Relaxed structures from a DFT study of an O vacancy holding one H in amorphous In-Sn-Zn oxide (In:Sn:Zn = 4:1:1)

They can include metastable forms and reference structures, such as a clean host or a free molecule. Learned potentials proposed many of the starting structures, and made any amorphous part.

A periodic cell (HIn40O89Sn10Zn10, charge +1), relaxed in HSE06:
150
Lattice="12.619 0 0 0 12.619 0 0 0 12.619" pbc="T T T"
O 9.658 7.641 0.137
O 0.363 9.351 0.075
Zn 2.522 0.975 0.301
O 12.139 2.706 0.258
O 3.709 5.939 0.338
In 11.642 4.812 0.476
O 7.904 10.003 0.478
O 9.564 0.686 0.554
In 12.596 11.25 0.845
O 6.851 5.114 0.925
O 3.471 9.904 0.859
In 4.048 7.955 1.006
O 11.912 6.815 1.093
In 2.724 4.328 1.174
O 9.756 4.395 1.252
O 4.002 0.578 1.441
O 10.617 10.951 1.587
O 7.098 2.265 1.686
O 1.927 2.351 1.817
O 4.439 3.346 1.77
O 12.084 0.498 2.034
Zn 9.975 7.507 2.028
Sn 12.608 2.389 2.265
In 3.679 11.335 2.286
Sn 10.074 0.078 2.446
Sn 6.203 4.055 2.461
In 7.634 10.245 2.534
O 1.278 11.042 2.557
O 12.01 4.202 2.721
O 2.206 7.848 2.762
O 5.596 10.703 2.806
O 8.095 12.336 2.794
O 2.058 5.284 2.902
In 0.383 6.736 2.857
O 4.894 7.84 2.88
Sn 3.733 1.845 3.006
O 9.415 9.108 3.11
O 9.676 1.897 3.344
In 9.766 4.276 3.318
O 9.623 6.334 3.483
O 12.247 8.635 3.451
Sn 7.457 1.545 3.556
O 7.69 3.718 3.84
Sn 1.46 9.391 3.829
O 3.014 0.157 3.855
O 5.146 4.994 3.913
O 5.515 2.021 3.956
In 3.673 6.553 3.975
In 0.803 12.487 4.067
O 0.204 1.884 4.223
O 7.146 9.026 4.206
O 3.28 10.177 4.204
Sn 5.215 9.361 4.273
In 10.874 10.01 4.287
O 10.584 12.127 4.352
O 2.876 2.888 4.565
In 1.319 4.442 4.638
In 8.694 7.751 4.728
O 12.558 6.08 4.802
O 0.199 10.666 5.042
In 9.973 1.357 5.41
O 7.879 1.137 5.491
O 9.85 3.7 5.471
In 4.487 3.78 5.531
O 4.623 7.833 5.573
O 1.613 8.312 5.552
O 2.985 5.432 5.707
In 3.561 11.874 5.73
O 7.594 6.369 5.774
O 10.352 8.581 5.848
O 5.318 10.768 5.787
O 1.53 0.07 6.11
Zn 0.821 1.947 6.146
In 7.903 4.404 6.159
In 12.298 7.696 6.151
O 0.567 4.01 6.525
O 4.388 0.935 6.738
O 6.168 3.411 6.712
O 11.437 1.657 6.798
In 11.136 4.229 6.995
In 6.224 7.419 6.991
In 3.125 8.417 6.995
O 7.566 9.005 7.051
In 0.668 10.966 7.121
In 6.437 1.322 7.286
O 2.762 10.518 7.285
Zn 6.421 10.476 7.303
In 1.995 5.135 7.683
O 12.423 9.161 7.74
O 3.565 3.747 7.778
O 11.59 6.197 7.792
O 9.073 4.616 8.042
H 10.738 6.629 8.004
O 1.357 2.053 8.093
In 9.342 8.781 8.135
Sn 3.305 1.695 8.226
O 8.259 1.661 8.211
O 1.998 7.143 8.232
O 4.842 8.527 8.215
O 6.531 5.835 8.282
O 9.861 10.792 8.477
O 6.675 11.98 8.486
Sn 12.086 1.488 8.702
O 12.518 12.113 8.732
O 11.421 3.443 8.936
In 5.269 4.394 8.982
In 8.757 12.412 9.002
O 5.107 2.124 9.066
Zn 8.307 6.245 9.061
Zn 3.3 10.97 9.09
Zn 0.816 8.458 9.237
In 9.3 3.033 9.403
O 3.013 0.263 9.565
O 1.298 4.824 9.717
O 10.352 1.131 9.76
Zn 11.947 5.502 9.826
Zn 11.356 10.819 9.789
O 1.519 10.238 9.912
O 4.29 5.973 10.147
In 4.938 8.348 10.284
O 6.959 9.28 10.302
Zn 1.237 12.326 10.342
O 0.262 1.509 10.585
O 0.103 7.233 10.648
O 4.41 10.451 10.552
In 6.328 11.286 10.652
O 5.851 3.817 10.972
In 2.327 6.233 11.02
O 7.739 6.212 10.995
O 10.54 9.437 10.976
O 8.301 12.06 11.023
In 4.837 2.034 11.14
In 1.136 3.248 11.09
O 10.703 5.109 11.244
O 8.722 2.868 11.387
O 3.057 8.094 11.392
O 11.459 11.857 11.645
O 5.998 0.517 11.734
In 11.031 1.275 11.784
O 2.957 2.546 11.791
In 2.3 9.979 11.821
In 5.584 5.644 11.919
In 7.796 8.235 11.894
Sn 11.566 8.089 12.065
In 8.67 4.84 12.235
O 5.732 7.74 12.259
In 9.598 10.932 12.281
O 1.617 12.039 12.29
O 1.188 4.869 12.423
In 7.724 1.351 12.499

A periodic cell (HIn40O89Sn10Zn10, charge +1), relaxed in r2SCAN:
150
Lattice="12.619 0 0 0 12.619 0 0 0 12.619" pbc="T T T"
O 9.81 8.516 0.018
Zn 2.479 0.896 0.217
O 11.942 2.749 0.22
In 11.519 4.885 0.296
O 3.59 6.018 0.399
O 9.552 0.521 0.595
O 7.688 10.081 0.633
O 3.42 9.886 0.791
In 12.574 11.139 0.816
O 11.749 6.877 1.04
In 2.613 4.32 1.082
In 4.01 7.961 1.086
O 9.697 4.486 1.19
O 6.644 5.306 1.212
O 3.972 0.538 1.365
O 7.245 2.425 1.574
O 1.861 2.311 1.73
O 4.384 3.366 1.653
O 10.665 10.889 1.772
Zn 10.121 7.713 1.94
O 12.086 0.459 1.969
Sn 12.524 2.389 2.159
In 3.67 11.291 2.262
Sn 10.1 0.083 2.509
O 1.318 11.015 2.515
Sn 6.046 4.07 2.619
O 11.959 4.208 2.705
In 0.331 6.713 2.744
O 2.167 7.87 2.704
In 7.601 10.283 2.712
O 1.986 5.278 2.828
O 8.069 12.382 2.787
Sn 3.689 1.848 2.895
O 5.567 10.691 2.907
O 4.859 7.856 2.979
O 9.357 9.094 3.138
O 9.687 1.932 3.335
In 9.789 4.321 3.298
O 9.617 6.396 3.343
Sn 7.521 1.634 3.478
O 12.232 8.612 3.482
O 3.098 0.142 3.83
O 5.548 2.166 3.756
O 7.695 3.793 3.864
Sn 1.461 9.387 3.853
O 5.025 5.041 4.026
In 3.534 6.591 4.028
In 0.887 12.536 4.008
O 0.21 1.906 4.128
In 10.88 10.06 4.213
O 3.284 10.173 4.267
O 2.857 2.867 4.446
Sn 5.214 9.342 4.388
O 10.491 12.136 4.417
In 1.172 4.307 4.477
O 7.175 9.063 4.461
O 12.478 6.029 4.682
In 8.724 7.662 4.728
O 0.223 10.722 4.991
O 7.785 1.21 5.447
In 9.916 1.368 5.51
O 9.814 3.567 5.546
O 1.687 8.239 5.539
In 4.312 3.812 5.578
O 2.778 5.43 5.633
O 4.688 7.784 5.682
O 10.372 8.619 5.824
In 3.621 11.902 5.751
O 7.541 6.351 5.851
O 5.379 10.76 5.909
O 1.598 0.135 6.081
In 7.919 4.36 6.15
In 12.325 7.613 6.053
Zn 0.74 1.909 6.155
O 0.466 3.843 6.36
H 10.074 6.028 6.516
O 11.519 1.228 6.748
O 4.401 1.02 6.765
O 6.075 3.542 6.791
In 11.171 4.628 6.847
In 3.223 8.491 7.023
In 6.369 7.502 7.106
In 0.635 11.076 7.087
In 6.436 1.328 7.23
O 2.736 10.557 7.246
O 7.885 8.935 7.465
Zn 6.448 10.336 7.494
O 3.422 3.765 7.619
In 1.774 5.242 7.55
O 12.367 9.193 7.591
O 12.403 6.198 7.713
In 9.951 9.106 7.914
O 8.267 1.632 8.111
O 1.304 2.099 8.18
O 5.048 8.874 8.188
Sn 3.263 1.763 8.267
O 8.502 4.602 8.313
O 10.08 11.1 8.304
O 2.387 7.169 8.38
O 6.663 11.989 8.526
Sn 12.017 1.5 8.663
O 11.233 3.463 8.706
In 5.137 4.411 8.756
O 6.104 6.243 8.766
O 12.604 12.134 8.791
Zn 0.903 8.492 9.034
Zn 3.323 10.996 9.041
In 8.726 12.399 9.024
O 5.031 2.324 9.198
In 9.246 2.992 9.368
O 3.036 0.268 9.529
O 1.279 4.771 9.605
Zn 7.837 5.816 9.569
Zn 12.118 5.758 9.612
O 10.313 1.088 9.722
O 1.575 10.227 9.795
Zn 11.427 10.842 9.815
O 10.812 8.95 9.986
In 5.055 8.533 10.277
Zn 1.287 12.358 10.295
O 4.105 5.078 10.472
O 0.516 7.322 10.532
O 7.004 9.379 10.451
O 0.157 1.5 10.608
O 4.384 10.554 10.568
In 6.274 11.4 10.692
In 2.349 6.226 10.858
In 1.143 3.239 10.965
O 10.954 5.929 11.143
O 8.292 12.034 11.083
O 3.235 8.053 11.213
In 4.884 2.318 11.307
O 6.354 3.766 11.448
O 7.816 6.193 11.393
O 8.999 2.704 11.456
O 11.258 11.646 11.643
O 5.94 0.619 11.713
Sn 11.547 7.927 11.666
In 2.247 9.854 11.716
In 10.923 1.216 11.759
O 2.905 2.51 11.797
In 5.457 5.63 12.043
In 7.72 8.264 12.07
O 1.538 11.977 12.221
O 1.076 4.842 12.342
O 5.683 7.726 12.287
In 7.735 1.217 12.482
O 0.244 9.304 12.465
In 9.49 10.832 12.511
In 8.115 4.366 12.577

A periodic cell (HIn40O89Sn10Zn10, charge +1), relaxed in HSE06:
150
Lattice="12.619 0 0 0 12.619 0 0 0 12.619" pbc="T T T"
O 9.81 8.499 0.004
Zn 2.469 0.895 0.232
O 11.945 2.769 0.218
In 11.524 4.89 0.304
O 3.594 6.029 0.415
O 9.532 0.536 0.578
O 7.715 10.049 0.651
O 3.397 9.874 0.809
In 12.56 11.141 0.826
In 2.614 4.331 1.102
O 11.762 6.867 1.051
In 4.04 7.969 1.085
O 9.698 4.488 1.18
O 6.639 5.283 1.213
O 3.949 0.53 1.39
O 7.233 2.408 1.581
O 1.854 2.319 1.74
O 4.367 3.365 1.676
O 10.644 10.9 1.737
O 12.031 0.481 1.876
Zn 10.124 7.729 1.941
Sn 12.523 2.369 2.163
In 3.683 11.284 2.273
Sn 10.089 0.079 2.486
O 1.315 11.034 2.534
Sn 6.048 4.046 2.614
In 0.349 6.771 2.739
In 7.611 10.281 2.717
O 11.945 4.152 2.762
O 1.972 5.299 2.817
O 2.18 7.883 2.751
O 8.067 12.379 2.789
Sn 3.686 1.847 2.907
O 5.572 10.668 2.9
O 4.857 7.855 2.979
O 9.375 9.111 3.162
O 9.674 1.915 3.326
In 9.772 4.327 3.285
O 9.601 6.397 3.331
O 12.246 8.673 3.437
Sn 7.525 1.628 3.476
O 5.553 2.155 3.744
O 7.693 3.78 3.847
O 3.136 0.141 3.856
Sn 1.465 9.401 3.878
O 5.022 5.028 4.008
In 3.549 6.588 4.017
In 0.945 12.511 4.042
O 0.196 1.812 4.109
In 10.892 10.064 4.238
O 3.292 10.175 4.266
O 2.847 2.885 4.435
O 7.175 9.042 4.437
Sn 5.222 9.335 4.383
O 10.48 12.124 4.387
In 1.165 4.362 4.47
O 12.508 6.093 4.659
In 8.736 7.662 4.72
O 0.228 10.73 5.015
O 7.803 1.198 5.44
In 9.936 1.368 5.467
O 9.794 3.56 5.543
In 4.304 3.826 5.562
O 2.78 5.447 5.623
O 1.668 8.285 5.571
O 4.692 7.791 5.678
O 7.561 6.351 5.842
O 10.383 8.613 5.834
In 3.643 11.885 5.769
O 5.383 10.732 5.908
O 1.628 0.122 6.102
Zn 0.718 1.906 6.131
In 12.334 7.611 6.088
In 7.92 4.366 6.164
O 0.453 3.855 6.322
H 10.11 6.011 6.48
O 4.419 0.992 6.795
O 11.498 1.242 6.75
O 6.072 3.523 6.761
In 11.158 4.6 6.86
In 3.237 8.485 7.024
In 6.377 7.49 7.091
In 0.663 11.066 7.102
In 6.453 1.332 7.191
O 2.755 10.544 7.263
In 1.766 5.239 7.546
O 7.892 8.907 7.475
Zn 6.455 10.315 7.505
O 3.408 3.763 7.589
O 12.367 9.204 7.606
O 12.406 6.178 7.711
In 9.947 9.116 7.913
O 1.296 2.095 8.144
O 8.22 1.629 8.164
Sn 3.248 1.759 8.247
O 5.058 8.828 8.204
O 8.547 4.593 8.305
O 10.052 11.095 8.323
O 2.37 7.17 8.352
O 6.676 11.97 8.526
Sn 12.02 1.495 8.659
O 11.233 3.442 8.693
In 5.085 4.413 8.749
O 6.129 6.169 8.681
O 12.599 12.135 8.782
Zn 0.914 8.499 9.043
In 8.722 12.409 9.037
Zn 3.314 11.012 9.066
O 4.965 2.359 9.212
In 9.255 2.982 9.365
O 3.008 0.282 9.514
Zn 7.827 5.8 9.549
O 1.299 4.767 9.615
Zn 12.147 5.77 9.621
O 10.32 1.096 9.735
O 1.579 10.235 9.822
Zn 11.411 10.842 9.813
O 10.818 8.932 9.975
In 5.043 8.568 10.301
Zn 1.274 12.362 10.304
O 4.116 5.15 10.46
O 0.528 7.331 10.549
O 6.991 9.381 10.473
O 0.158 1.523 10.599
O 4.404 10.576 10.571
In 6.284 11.413 10.676
In 2.351 6.235 10.875
In 1.153 3.244 10.982
O 8.287 12.026 11.081
O 10.985 5.938 11.158
O 3.229 8.069 11.216
In 4.88 2.309 11.304
O 8.968 2.731 11.443
O 7.814 6.191 11.377
O 6.321 3.769 11.479
O 11.245 11.648 11.64
O 5.955 0.632 11.699
Sn 11.542 7.929 11.66
In 2.217 9.844 11.743
In 10.941 1.212 11.773
O 2.909 2.5 11.795
In 5.447 5.628 12.056
In 7.721 8.26 12.063
O 1.522 11.972 12.234
O 1.096 4.84 12.348
O 5.687 7.717 12.286
In 7.734 1.246 12.472
O 0.222 9.309 12.47
In 9.478 10.845 12.506
In 8.113 4.388 12.568
